First-principles data

| formula | system | method | remark | Bader effective charge of carbon in the ground state [e] |
|---|---|---|---|---|
| amorphous SiO2 after drying, with 1.4 free OH/nm² and exposed, strained Si centers | C atom (in C5H9O2; bonded to 2 O and C) of reacted tBuCOOH (split into C5H9O2 (on Si) and H (on O)), coverage 0.69 per nm² | r²SCAN on r²SCAN+rVV10 geometries | one small patch, and a learned potential made the glass; the surface is metastable, as it has a lower form; other products may be lower | 1.55 |